DFT results

## nitrogen(III) oxide (P2₁2₁2₁)
HSE06+D3 results
total magnetic moment per atom: 0.00 μ_B/atom

## Ca3 Hf4 O12 Sr1 (Pm)
DFT (r2SCAN) results
total magnetic moment per atom: 0.00 μ_B/atom

## B1 Mg8 O32 V15 (P1)
r2SCAN+U results
total magnetic moment per atom: 0.00 μ_B/atom

## K2Sr14Ge3Te9 (P1)
r2SCAN+rVV10 results
total magnetic moment per atom: 0.00 μ_B/atom

## chromium orthoniobate (Cmmm)
r2SCAN+U results
total magnetic moment per atom: 0.00 μ_B/atom

## chalcopyrite copper aluminum selenide
r2SCAN+rVV10 results
total magnetic moment per atom: 0.00 μ_B/atom

## L12 Fe₃Ga
DFT (r2SCAN) results
total magnetic moment per atom: 1.82 μ_B/atom

## Pt4In3Ga (Pmm2)
DFT-LDA results
total magnetic moment per atom: 0.00 μ_B/atom

## Hg4CdTeSe4 (I-4m2)
r2SCAN+rVV10 results
total magnetic moment per atom: 0.00 μ_B/atom

## Cd4 Mg10 Sn1 Te16 (Imm2)
r2SCAN+rVV10 results
total magnetic moment per atom: 0.00 μ_B/atom

## Cu12 K3 Rb1 Se8 (P3̄m1)
DFT (r2SCAN) results
total magnetic moment per atom: 0.00 μ_B/atom

## B1 Co5 Pd10 (I4)
DFT (r2SCAN) results
total magnetic moment per atom: 0.79 μ_B/atom

## La5Tl2 (Pnma)
DFT (r2SCAN) results
total magnetic moment per atom: 0.06 μ_B/atom

## Al3 Co2 Te8 (P3̄m1)
r2SCAN+rVV10 results
total magnetic moment per atom: 0.00 μ_B/atom

## K3 O5 W1 (C2/c)
r2SCAN+U results
total magnetic moment per atom: 0.11 μ_B/atom

## B1 Mo1 S3 (P3̄m1)
r2SCAN+rVV10 results
total magnetic moment per atom: 0.00 μ_B/atom